With LDA, we obtain for ordered Sn0.5Si0.25Ge0.25O2 (P1) (remark: doubtful: the cell and its end members may not have kept one structure) an alloy formation enthalpy from the P21 parent compounds SnSiO4 and SnGeO4 of 46.71 meV/atom.